Computed values

LaTa₄O₁₂ (Im3̄m, no. 229), Nb_Ta, 1 of 8 replaced by GGA-PBEsol => substitution energy 0.73 eV
BaPdGa₆ (P4/mmm, no. 123), Cu_Pd, 1 of 4 replaced by PET-OMAD-S (machine-learned potential) => substitution energy 1.19 eV